Calculated properties

trigonal PuMgAcO$_6$ [P312, #149]
functional: DFT (r2SCAN)
m$_e$*: 12.00 m₀

Na2Ag2TiS4 [I-42m]
functional: r2SCAN+rVV10
m$_e$*: 4.30 m₀

ZnFeAs2O7 [P21/c]
functional: r2SCAN+U
m$_e$*: 0.37 m₀

trigonal Ca$_6$N$_3$Br$_2$F [P$\bar{3}$m1, #164]
functional: DFT (r2SCAN)
m$_e$*: 0.71 m₀